DFT results

crystal & case & functional & remark & result \\
\hline
amorphous In-Zn-O with In:Zn = 2:1 & O atom (neighbours Zn at 2.01 Å (which has 4 O), In at 2.11 Å (5 O), In at 2.11 Å (6 O); 2.48 Å from the defect) at an O vacancy with one H 3.8 Å away (charge -1; as H on metal; the missing O was bonded to 3 In and 1 Zn; the metals nearest to the vacant site are Zn at 1.8 Å, In at 1.8 Å, In at 2.2 Å, Zn at 2.9 Å and In at 3.2 Å) & LAK on r2SCAN geometries & such values missed their lab check; a learned potential made the glass; it may ionize in a larger cell; metals trap two of the electrons, and in HSE06 such forms are almost never as stable as charge +1; the sign means little, as η is near 1 & C_Q (e²qQ/h) of ¹⁷O -3.60 MHz; ηQ 0.93 \\
hydroxylated monoclinic HfO2(-111), with 2.3 terminal OH and 2.3 bridging OH per nm² & Ta atom (in C16H40N4Ta; bonded to 4 N, and to O of the surface) of reacted Ta(NtBu)(NEt2)3 (turned into C16H40N4Ta (with H from the slab, on O)), coverage 0.57 per nm² & HSE06 ΔSCF on r2SCAN+rVV10 geometries & its lab check passed, but had no case like this; its calibration, in a metal, may not carry over; other products may be lower; less sure for a transition metal in a compound & Ta 4f7/2 binding energy (referenced to the vacuum level of the adsorbate-free surface, calibrated to one measured line) 29.16 eV \\
SiO2 (amorphous, 4.1 surface OH per nm²) & Ge atom (in GeH2; bonded to 2 H, and to 2 O of the surface) of the adsorbed product of the step O-H* + O-GeH3* → (O)2GeH2* + H2 (earlier: Ge2H6 binds at O-H and loses GeH3 as GeH4; GeH3 = germyl), coverage 0.69 per nm² & r2SCAN+rVV10 & one small patch, and a learned potential made the glass; the surface is metastable, as it has a lower form; the product may have lower forms & shortest Ge-H bond distance 1.51 Å; maximum Ge–H bond length 1.52 Å; minimum Ge–O bond distance to the substrate 1.77 Å; longest Ge–O bond length to the surface 1.80 Å; height relative to the topmost heavy atom of the surface before adsorption 0.4 Å \\
Ta at the Ir(111)/β-Si3N4(0001) coincidence interface & one solute atom per 1.60 nm², matched at 25:3 surface cells, rotated by 30°, Si3N4 strained by 3.2% and 3.2% & DFT (r2SCAN) & not checked against measurements; an idealized interface, with no sites tried inside the Si3N4; the fracture surfaces are metastable & solute free-surface segregation energy, Ir fracture surface vs bulk Ir substitutional site (negative if favourable) -0.39 eV \\
beta-N4Si3 & B atom occupying a Si lattice site paired with an O atom occupying a N lattice site, on the N site with 3 Si neighbours at a mean 1.74 Å, net spin 1 μB at charge -1 and 0 μB at charge -2, in a metastable form at charge -1 & DD-r2SCAN & one charge is never the lowest (negative U); the pair isn't bound at some charges; from an extrapolated curve; such barriers missed their lab check, and real ones can be far lower & Eb,p (classical, CC diagram, q = -2 before capture) 1.88 eV \\
non-crystalline In–Ga–Zn oxide with [In]:[Ga]:[Zn] = 1:3:6 & O atom (bonded to 4 Zn; 3.11 Å from the defect) at interstitial H (charge -1; as H on metal; nearest metals Zn at 1.7 Å, Zn at 1.7 Å, Ga at 2.9 Å, Zn at 3.1 Å and Ga at 3.4 Å) & DFT (r2SCAN) & such values missed their lab check; a learned potential made the glass; usually not the lowest form at this charge & C_Q (e²qQ/h) of ¹⁷O 2.32 MHz; ηQ 0.35 \\
hexagonal BN & Be atom occupying a B lattice site paired with a Be atom occupying a B lattice site, at the measured lattice, charge 0, spin 1, about C1 symmetry, nucleus: N with 2 B at 1.46 to 1.47 Å and 1 Be at 1.65 Å, 2.71 Å from the atom with the most spin & hybrid DFT (HSE06) & - & atomic p spin population ρp (PAW sphere) 0.403 electrons \\
amorphous In-Ga-Zn oxide (In:Ga:Zn = 1:1:4) & Ga atom (bonded to 4 O; 3.46 Å from the defect) at an O vacancy (charge +2; the missing O was bonded to 1 In and 3 Zn; nearest metals Zn at 1.8 Å, Zn at 2.0 Å, Zn at 2.2 Å, In at 2.4 Å and Ga at 3.5 Å) & LAK on r2SCAN geometries & such values missed their lab check; a learned potential made the glass & nuclear quadrupole coupling constant C_Q of ⁷¹Ga 9.7 MHz \\